With r2SCAN meta-GGA, we obtain for TaNi3 intermetallic (Pm-3m, no. 221) a lowest optical phonon frequency at Γ (imaginary shown as negative) of 142.0 cm-1.